DFT results

Q: What does hybrid DFT (HSE06) give for Ga$_3$As$_2$Sb (P-3m1, #164) (remark: doubtful: it includes the strain energy of another functional's geometry)?
A: The ΔE$_f$ is 0.0 eV per atom.

Q: What does DFT (PBE) give for Sm2Fe6Si3 (Amm2)?
A: The V/N is 15 Å³/atom.

Task: estimate the PET-OMat-S (machine-learned potential) result for Hf$_2$MoGe$_2$ (P4/mbm, #127).
Answer: ΔE$_f$ -0.6 eV per atom

Task: estimate the PET-OMat-S (machine-learned potential) result for Sc$_2$Cu$_{11}$AuIn$_2$ (I4/mmm, #139).
Answer: lowest zone-centre optic mode frequency (negative when imaginary) 58.24 cm⁻¹

Q: What does DFT (r2SCAN) give for CaSc$_2$O$_4$ (Pnma, #62) (+4.5% axial strain along [010] at fixed cross-section)?
A: The avg. NN distance r$_{NN}$ is 2.157 angstrom, the minimum first-shell coordination distance d$_{min}$ of Ca is 2.465 angstrom and the distance from Ca to its farthest first-shell neighbor is 2.670 angstrom.

Task: estimate the GAM result for UCoGa (P-62m, #189) (remark: doubtful).
Answer: electronic density of states near the Fermi level (within about 0.2 eV) 1.511 states/eV per atom, spin polarization near E$_F$ 54.63 % and maximum local spin moment 2.418 Bohr magnetons

Q: What does SOGGA11 give for CoC$_4$N$_2$H$_4$F$_2$ (Cmmm, #65) (remark: not the ground state)?
A: The net spin moment is 0.2 μ_B/atom.

Q: What does DFT (PBEsol) give for FeRh$_3$Al$_2$ (P4/mmm, #123) (biaxially strained by -2.4% in the (001) plane)?
A: The V/N is 13 Å³/atom.